Calculated properties

triclinic CsLi₂N (P1, triclinic) by PBEsol+SOC -> mean electron mass 0.23 m_e
rhombohedral Rb₃SbF₆ (R3, rhombohedral) by r2SCAN (remark: doubtful) -> mean electron mass 1.22 m_e
KRhO2 (P63/mmc) by LDA -> mean electron mass 1.14 m_e
ScInS2 (R3m) by r²SCAN+rVV10 -> mean electron mass 0.34 m_e